r²SCAN+rVV10 gives a Ru atom (bonded to 8 C, and to Cu of the surface) of intact adsorbed RuCpEt(CO)2 on clean (111) surface of copper (surface coverage 1.14 nm⁻²) a shortest bond length Ru-C of 1.97 Å, a longest bond length Ru-C of 2.38 Å, a bond length Ru-Cu (to the surface) of 3.01 Å and a height above the adsorbate-free surface's top heavy atom of 2.6 Å.